Calculated properties

hexagonal perovskite Ba3MgSb2O9 / r²SCANh / ΔHf -2.5 eV per atom
BaPdGe2 (Cmcm) / r2SCAN / ΔHf -0.6 eV per atom
Y2GeI2 (R-3m) / r²SCAN+D4 / ΔHf -1.4 eV per atom
Na3CuFe2O6 (C2/m) / r²SCAN+U / ΔHf -1.6 eV per atom
Li2Sn2Se3 (C2/m) / r²SCAN+rVV10 / ΔHf -0.8 eV per atom
alpha-Ga2O3 (R-3c) / HSE06 / ΔHf -1.9 eV per atom [measured: Ga2O3 (monoclinic, C2/m): formation enthalpy = -1089.1 kJ/mol (298 K)]
Hf8Ni4N (Imma) / r2SCAN / ΔHf -0.6 eV per atom
K3AuGe4 (Pmmn) / r2SCAN / ΔHf -0.3 eV per atom
DyICl2 (C2/m) / rev-vdW-DF2 / ΔHf -2.1 eV per atom
MgTaB4 (P6/mmm) / PBEsol / ΔHf -0.5 eV per atom
La2SnO5 (Pnma) / r²SCANh / ΔHf -3.0 eV per atom
LiRuO3 (R3c) / r2SCAN / ΔHf -1.5 eV per atom
Pt2SeS (P-4m2) / r²SCANh / ΔHf -0.5 eV per atom
TlHfSe2 (P-3m1) / r²SCAN+rVV10 / ΔHf -1.2 eV per atom
AgHg2AlSe4 (I-42m) / r²SCAN+rVV10 / ΔHf -0.5 eV per atom
rocksalt SnSe (Fm-3m) / r²SCAN+rVV10 / ΔHf -0.4 eV per atom [measured: SnSe (Pnma): formation enthalpy = -21.7 kcal/mol (298 K, hot-zone calorimetry)]
V2AlN (P63/mmc) / PBEsol / ΔHf -0.9 eV per atom
Hf2GaN (P63/mmc) / r2SCAN / ΔHf -1.2 eV per atom
BaGe (Cmcm) / r2SCAN / ΔHf -0.7 eV per atom
Hf5Si3N (P63/mcm) / r2SCAN / ΔHf -1.1 eV per atom
RuB2 (P6/mmm) / r2SCAN / ΔHf 0.2 eV per atom
CuZn2AlSe4 (I-42m) / r²SCANh / ΔHf -0.9 eV per atom
Ti4ZnIn3 (P4/mmm) / PBEsol / ΔHf -0.2 eV per atom
cinnabar (HgS) (P3221) / r²SCAN+rVV10 / ΔHf -0.2 eV per atom [measured: formation enthalpy = -58.2 kJ/mol, or -0.302 eV/atom (α (cinnabar), 298 K)]
Sr3Ga2O6 (R-3) / HSEsol / ΔHf -2.5 eV per atom
PrThPd6 (P4/mmm) / r2SCAN / ΔHf -0.9 eV per atom
CaZr3O (Cmcm) / r2SCAN / ΔHf -1.0 eV per atom
LaGe (Cmcm) / PBEsol / ΔHf -0.9 eV per atom
YNb6Sn6 (P6/mmm) / r2SCAN / ΔHf -0.4 eV per atom
Ag2BeSiSe4 (I-4) / HSE06 / ΔHf -0.5 eV per atom
CeZr6O14 (Pmm2) / r²SCANh / ΔHf -3.7 eV per atom
Na3CuTe2 (Pnma) / r²SCAN+rVV10 / ΔHf -0.8 eV per atom